First-principles data

transition-state theory on HSE06-D3(BJ)//r2SCAN+rVV10 gives the reaction Ru(PhEt)(Et-chd) → Ru(PhEt)* + Et-chd (Ru(PhEt)(Et-chd) = (1-ethyl-1,4-cyclohexadiene)(ethylbenzene)ruthenium) at a full inhibitor layer of butylphosphonic acid (bound by BuPO3H2 + OH* → PC4H10O3* + H2O; 0.7 per nm²) on methylated amorphous SiO2 with 2.8 Si-CH3/nm² and 1.4 OH/nm² (model of SiOCH) (1.45 nm² surface unit cell, gas-phase pressure of 10 Pa) (remark: not checked against measurements; no saddle was found; one patch of a glass that a learned potential made; the products lie above the transition state; the slab may have a lower form; with estimated vibrations) a log₁₀ of the net reaction rate per surface site (s⁻¹) at 150 °C, side reactions ignored of -37.3, a log₁₀ of the net reaction rate per surface site (s⁻¹) at 250 °C, side reactions ignored of -30.1 and a log₁₀ of the net reaction rate per surface site (s⁻¹) at 350 °C, side reactions ignored of -25.3.